## Mg2RhAl2In in C2/m, monoclinic
DFT-HSE06 results
remark: doubtful: the cell and its end members may not have kept one structure
mixing enthalpy with respect to R-3m Mg2RhAl3 and R-3m Mg2RhIn3: 22.81 meV atom⁻¹